## NbSi4V2W in Pmm2, orthorhombic
GGA-PBEsol results
min. optical phonon freq. at Γ (imag. as negative): 73.89 cm-1

## Al2Cu3 in I4/mmm, tetragonal, at the lattice parameters of Pd3Al2
r²SCAN-L results
calculated energy band gap: 0.00 eV
observed: unstrained Al2Cu3 (δ): band gap = 0 eV (metallic, no gap)

## Ir5Si in Cmmm
vdW-DF-cx results
average DOS within approximately ±0.2 eV of the Fermi level: 0.821 states/eV per atom

## LaP2Pt2Sr in P-3m1, trigonal
SCAN results
average DOS within approximately ±0.2 eV of the Fermi level: 0.198 states/eV per atom